Computed values

restructured bare β-Si$_{3}$N$_{4}$(0001) surface, one impact of a neutral 50 eV Ar atom, incident at 75° from the normal, on a line that passes 1.55 Å from N 0.5 Å below the top and 1.64 Å from Si 0.9 Å below the top, slab at 0 K; r2SCAN molecular dynamics (remark: not checked against measurements; one trajectory, not a mean); kinetic energy of the reflected Ar: 40.59 eV; share of its energy that the reflected Ar keeps: 81.2 %; exit angle of the reflected Ar (from the normal): 71 degrees; scattering angle of the reflected Ar (from its incident direction): 34 degrees
bare a-InGaZnO$_{4}$ surface, one impact of a neutral 15 eV Ar atom, incident along the normal, on a line that passes 0.86 Å from O 2.0 Å below the top and 1.02 Å from Zn 2.0 Å below the top, slab at 0 K; r2SCAN molecular dynamics (remark: not checked against measurements; the total energy wasn't well conserved; one trajectory, not a mean; a learned potential made the glass); kinetic energy of the reflected Ar: 3.19 eV; share of its energy that the reflected Ar keeps: 21.3 %
hydroxylated α-Al2O3(0001), with 15.3 bridging OH per nm², one impact of a neutral 50 eV Ar atom, incident along the normal, on a line that passes 1.44 Å from H 0.8 Å above the top and 0.95 Å from O at the top, slab at 0 K; r2SCAN molecular dynamics (remark: not checked against measurements; the total energy wasn't well conserved; one trajectory, not a mean); kinetic energy of the reflected Ar: 3.03 eV; share of its energy that the reflected Ar keeps: 6.1 %
4H-SiC(0001) with one H on each top Si atom, one impact of a neutral 25 eV Ar atom, incident along the normal, aimed at a point 0.1 Å from the highest Si atom, on a line that passes 0.10 Å from H 1.5 Å above the top and 0.10 Å from Si at the top, slab at 0 K; r2SCAN molecular dynamics (remark: not checked against measurements; one trajectory, not a mean); kinetic energy of the reflected Ar: 3.89 eV; share of its energy that the reflected Ar keeps: 15.6 %; kinetic energy of the H ejected from the front: 1.94 eV; exit angle of the H ejected from the front (from the normal): 39 degrees; exit angle of the reflected Ar (from the normal): 7 degrees; scattering angle of the reflected Ar (from its incident direction): 173 degrees